Computed values

Within RPBE on r2SCAN geometries, the recoil ejection of SiF from the surface of F-terminated Si(100)-(2×1) (one F per dimer atom) (entire SiF fragment knocked perpendicularly away from the surface, initially held by 3 Si–Si bonds with its Si atom 1.51 Å lower than the highest atom, lateral cell area 1.18 nm², 0 K) (remark: the same calculation in r2SCAN missed its lab check on differences between elements' cohesive energies) is found to have an unrelaxed removal energy of neutral SiF (all atoms fixed) of 5.46 eV.